hybrid DFT (HSE06) predicts that monoclinic Al7As7InP (Cm) has a ρ of 3.852 g/cm³, an average nearest-neighbor distance of 2.445 Å, an a-axis lattice constant of 13.38 Å, a b-axis lattice constant of 4.029 Å, a c-axis length of 13.95 Å and a conventional-cell β of 100.0 deg. hybrid DFT (HSE06) gives cubic GaLiPtTi (F-43m) a ρ of 9.434 g/cm³, an average nearest-neighbor distance of 2.634 Å, an a-axis lattice constant of 6.082 Å and a mean distance between the titanium site and the 8 closest atoms of 2.634 Å. DFT (PBEsol) gives tetragonal BiLi3O4 (I4/mmm) a ρ of 6.129 g/cm³, an average nearest-neighbor distance of 2.088 Å, an a-axis lattice constant of 4.328 Å, a c-axis length of 8.498 Å and a mean distance between the bismuth site and the 6 closest atoms of 2.114 Å. DFT (PBEsol) gives monoclinic Al3N6Sc2Y (Cm) a ρ of 4.532 g/cm³, an average nearest-neighbor distance of 2.085 Å, an a-axis lattice constant of 16.00 Å, a b-axis lattice constant of 3.073 Å, a c-axis length of 5.410 Å and a conventional-cell β of 108.7 deg. DFT (PBEsol) gives RuPd4CoSi3 (Amm2) a ρ of 9.304 g/cm³, an average nearest-neighbor distance of 2.343 Å, an a-axis lattice constant of 3.679 Å, a b-axis lattice constant of 10.67 Å, a c-axis length of 6.090 Å and a mean distance between the cobalt site and the 4 closest atoms of 2.295 Å. r²SCAN+D3(BJ) gives monoclinic NbS8TaWZr (Cm) a ρ of 5.639 g/cm³, an average nearest-neighbor distance of 2.456 Å, an a-axis lattice constant of 25.15 Å, a b-axis lattice constant of 3.339 Å, a c-axis length of 5.801 Å and a conventional-cell β of 103.2 deg. DFT (r2SCAN) predicts that Cd3Be2Te5 (R3m) has a ρ of 5.481 g/cm³, an average nearest-neighbor distance of 2.626 Å, an a-axis lattice constant of 4.366 Å, a c-axis length of 54.69 Å and a mean distance between the beryllium site and the 4 closest atoms of 2.574 Å. DFT (r2SCAN) gives Sc2CrMnCSi2 (Cm) (Cm order with 33% unlike pairs) (remark: doubtful) a ρ of 4.380 g/cm³, an average nearest-neighbor distance of 2.147 Å, an a-axis lattice constant of 10.33 Å, a b-axis lattice constant of 10.74 Å, a c-axis length of 6.649 Å and a conventional-cell β of 125.2 deg. DFT (r2SCAN) predicts that Ir7Ge2Si2 (P3m1) has a ρ of 15.37 g/cm³, an average nearest-neighbor distance of 2.447 Å, an a-axis lattice constant of 4.070 Å, a c-axis length of 11.65 Å and a mean first-shell distance ⟨R⟩ for the Ir site of 2.774 Å. DFT (r2SCAN) gives rhombohedral AgCoLa2 (R-3m) a ρ of 6.837 g/cm³, an average nearest-neighbor distance of 2.909 Å, an a-axis lattice constant of 4.054 Å, a c-axis length of 22.76 Å and a minimum distance from Ag to any other atom of 3.264 Å. DFT (r2SCAN) predicts that tetragonal NbPt5Zn2 (I4/mmm) has a ρ of 16.61 g/cm³, an average nearest-neighbor distance of 2.699 Å, an a-axis lattice constant of 3.966 Å, a c-axis length of 15.24 Å and a mean distance between the zinc site and the 12 closest atoms of 2.743 Å. DFT (PBEsol) predicts that cubic GeIrMnMo (F-43m) (+1% uniaxial strain along [001]) (remark: doubtful) has a ρ of 12.60 g/cm³, an average nearest-neighbor distance of 2.611 Å, a minimum distance from Ir to its nearest neighbors of 2.611 Å, a maximum first-shell Ir–neighbour separation r_max of 2.611 Å and an avg. transverse strain εT of -0.357 %. rev-vdW-DF2 gives triclinic AuCl4Ga (P-1) a ρ of 4.094 g/cm³, an average nearest-neighbor distance of 2.223 Å, an a-axis lattice constant of 6.246 Å, a b-axis lattice constant of 7.141 Å, a c-axis length of 7.641 Å and a mean distance between the gold site and the 2 closest atoms of 2.317 Å. DFT (r2SCAN) predicts that orthorhombic CoNbSi4Ti2 (Pmmm) has a ρ of 5.391 g/cm³, an average nearest-neighbor distance of 2.493 Å, an a-axis lattice constant of 3.573 Å, a b-axis lattice constant of 4.307 Å, a c-axis length of 7.204 Å and a mean distance between the cobalt site and the 12 closest atoms of 2.657 Å. r²SCAN+D3(BJ) predicts that monoclinic Cl6HPd (C2/m) has a ρ of 3.116 g/cm³, an average nearest-neighbor distance of 2.022 Å, an a-axis lattice constant of 6.121 Å, a b-axis lattice constant of 10.24 Å, a c-axis length of 5.914 Å and a conventional-cell β of 113.0 deg. DFT (r2SCAN) gives orthorhombic AlCu6Ti5 (Immm) a ρ of 6.383 g/cm³, an average nearest-neighbor distance of 2.562 Å, an a-axis lattice constant of 4.199 Å, a b-axis lattice constant of 6.435 Å, a c-axis length of 12.47 Å and a mean first-shell distance ⟨R⟩ for the Cu site of 2.781 Å. rVV10 predicts that monoclinic C2H9N4Te4P (Cc) has a ρ of 3.153 g/cm³, an average nearest-neighbor distance of 1.371 Å, an a-axis lattice constant of 7.990 Å, a b-axis lattice constant of 7.943 Å, a c-axis length of 20.93 Å and a conventional-cell β of 91.28 deg. r²SCAN+rVV10 gives rhombohedral AsS3Sn (R-3) a ρ of 3.783 g/cm³, an average nearest-neighbor distance of 2.309 Å, an a-axis lattice constant of 6.700 Å, a c-axis length of 19.63 Å and a mean distance between the arsenic site and the 4 closest atoms of 2.233 Å. Measurements on GaLiSe2 (Pna21) find a density of 4.24 g/cm³ (single crystal, calculated from X-ray cell). r²SCAN+D3(BJ) gives orthorhombic GaLiSe2 (Pccm) (Pccm order with 50% unlike pairs) a ρ of 4.198 g/cm³, an average nearest-neighbor distance of 2.470 Å, an a-axis lattice constant of 5.027 Å, a b-axis lattice constant of 6.078 Å and a c-axis length of 6.074 Å. DFT (r2SCAN) gives trigonal Mn5S6 (P-31c) (remark: not the ground state) a ρ of 3.865 g/cm³, an average nearest-neighbor distance of 2.506 Å, an a-axis lattice constant of 6.248 Å, a c-axis length of 11.87 Å and a mean distance between the manganese site and the 6 closest atoms of 2.541 Å. r²SCAN+rVV10 predicts that orthorhombic As2BGa (Aem2) has a ρ of 4.313 g/cm³, an average nearest-neighbor distance of 2.048 Å, an a-axis lattice constant of 7.472 Å, a b-axis lattice constant of 7.511 Å, a c-axis length of 6.322 Å and a mean first-shell distance ⟨R⟩ for the As site of 1.963 Å. DFT (PBEsol) predicts that CsLaIn2Cl6 (R3) has a ρ of 3.265 g/cm³, an average nearest-neighbor distance of 2.891 Å, an a-axis lattice constant of 7.902 Å, a c-axis length of 20.15 Å and a mean distance between the cesium site and the 6 closest atoms of 3.435 Å. DFT (r2SCAN) predicts that orthorhombic Ag5Co6Ir (Cmmm) has a ρ of 10.54 g/cm³, an average nearest-neighbor distance of 2.634 Å, an a-axis lattice constant of 3.924 Å, a b-axis lattice constant of 11.21 Å, a c-axis length of 7.769 Å and a mean distance between the silver site and the 12 closest atoms of 2.733 Å. DFT (r2SCAN) predicts that hexagonal CuPt5 (P-62m) has a ρ of 19.31 g/cm³, an average nearest-neighbor distance of 2.735 Å, an a-axis lattice constant of 4.738 Å, a c-axis length of 4.594 Å and a minimum distance from Pt to any other atom of 2.734 Å.